Simulation summary

Formula & Space group & System & Theory & Remark & Result \\
\hline
SnAu$_{2}$H$_{8}$ & P-1 & +0.8% uniaxial deformation along [100] & r²SCAN+D3(BJ) & - & lattice constant a 4.626 Å; lattice constant b 4.985 Å; lattice constant c 6.093 Å; density 7.021 g/cm³; mean distance to the nearest neighbour 1.733 Å; shortest distance from Au to its first shell of neighbours 1.700 Å \\
InNbP$_{2}$O$_{8}$ & C2/m & at a pressure of 9 GPa & EV93 & - & theoretical band gap 0.6 eV \\
HfTi3CN2 & P1 & -2.4% uniaxial strain along [100], other dimensions held & DFT-r2SCAN & - & density of states within about 0.4 eV of the Fermi level 0.323 states/eV per atom; energy relative to the unstrained cell 8.769 meV/atom; uniaxial stress, positive in tension -10.34 GPa \\
CsRbNiH$_{4}$ & I-4m2 & - & DFT-PBEsol & doubtful & hole mass (harmonic mean over directions) 8.106 m_e \\
Au$_{8}$Zn$_{2}$Al & C2/m & under biaxial strain of -3% in the (100) plane & r²SCAN+SOC & - & density of states within about 0.4 eV of the Fermi level 0.268 states/eV per atom \\
La$_{4}$Al$_{2}$O & I4/mmm & lattice parameters set to La$_{4}$In$_{2}$O values & DFT-r2SCAN & - & elastic constant C33 61.71 GPa; elastic constant C44 19.33 GPa; Poisson's ratio (Hill average) 0.270; longitudinal speed of sound in a polycrystal 4.056 km/s; transverse speed of sound in a polycrystal 2.276 km/s; elastic Debye temperature 241.9 K \\
Al$_{3}$BP$_{4}$ & R3m & - & DFT-HSE06 & - & theoretical smallest direct gap 1.995 eV \\
InGaAs$_{2}$ & Pmm2 & - & PET-OMat-S (machine-learned potential) & doubtful: the cell is unstable against strain in DFT & bulk modulus 58 GPa \\